Simulation summary

| crystal | space group | method | remark | maximum zone-center phonon frequency (no LO-TO splitting) [cm-1] |
|---|---|---|---|---|
| YNbSi | P4/nmm, tetragonal | r2SCAN | without LO-TO splitting | 311 |